Computed values

Crystal & Theory & Optical depth of the first trapped electron [eV] & BE [eV] \\
\hline
F at a three-coordinated site next to Al in the polar phase of HfO2 (Δμ(O) = −3.9 eV) & VASP (PBEsol, Makov-Payne) & 0.755 & 0.512 \\